{"compound": "Sc5Hf3Ni8", "space_group": "Pm-3m", "system": "(221) surface, no spin", "method": "PBEsol", "surface formation energy [J m-2]": 1.77}
{"compound": "(021)-oriented Fe2Ru2CuGa7 surface", "space_group": "C2, monoclinic", "method": "r2SCAN", "surface formation energy [J m-2]": 1.24}
{"compound": "LaCuO3", "space_group": "R-3c", "system": "(12-32) surface", "method": "r²SCAN+U", "surface formation energy [J m-2]": 1.36}
{"compound": "(201)-oriented MgPt surface", "space_group": "P2_13, cubic", "method": "r2SCAN", "surface formation energy [J m-2]": 1.25}